{"compound": "perovskite SrZrO3 with 1 Zn for Zr and 2 La for Sr in 8 formula units", "system": "lowest arrangement found, stress-free, space group P1", "method": "HSE06 on r2SCAN+rVV10 geometries", "remark": "not checked against measurements", "calculated band gap [eV]": 4.68}
{"compound": "cleavage of tmeda* into CH3N(CH2)CH2CH2N(CH3)CH3* and H* over Co/Si-terminated CoSi2(110)", "system": "tmeda: tetramethylethylenediamine", "method": "harmonic transition-state theory on rev-vdW-DF2", "remark": "this method missed its lab check on barriers", "log10 of the forward rate constant in s⁻¹ (200 °C)": 5.0, "log10 of the forward rate constant in s⁻¹ (300 °C)": 6.5, "log10 of the forward rate constant in s⁻¹ (400 °C)": 7.6, "log10 of the backward rate constant in s⁻¹ (300 °C, per site at unit coverages)": 5.7, "log10 of the reaction probability per collision from the gas (300 °C)": -0.8}
{"compound": "tantalum nitride", "space_group": "P-6m2, #187", "system": "vacancy-mediated migration of Y, substituting for Ta, as a complex with a vacant Ta site", "method": "PBEsol on r2SCAN geometries", "remark": "not checked against measurements; activation energies built on it missed their lab check", "migration barrier (within the (001) plane) [eV]": 3.88, "upper bound on the migration barrier (in all three dimensions) [eV]": 4.05, "top of the highest hop in which the guest moves (above the lowest guest-vacancy pair) [eV]": 1.79}
{"compound": "interstitial H near the interface of SiO2 on Ge(001)", "system": "7.2 Å into the Ge from interface 2, bonded to 2 Ge at charge +1, bonded to 1 Ge at charge -1", "method": "HSE06", "remark": "one site in one model", "net spin moment (charge state +1) [μB]": 0.00, "length of the H atom's shortest bond, to Ge (charge state +1) [Å]": 1.667, "intrinsic atomic orbital (IAO) charge of the H atom (charge state +1) [e]": -0.10}